First-principles data

Within r²SCAN, the Zn–O complex (Zn_{Ga}–O_{As}) in ZB gallium arsenide (charge state 0) (remark: such values missed their lab check; one k-point can split like atoms by about 0.3 eV) is found to have an initial-state As 3d core-level shift (CLS) in binding energy vs. pristine bulk, mean over 3 atoms 3.2 Å from the defect centre of -0.25 eV, an initial-state As 3d core-level shift (CLS) in binding energy vs. pristine bulk, mean over 2 atoms 4.0 Å from the defect centre of 0.06 eV and an initial-state As 3d core-level shift (CLS) in binding energy vs. pristine bulk, mean over 3 atoms 5.0 Å from the defect centre of 0.02 eV.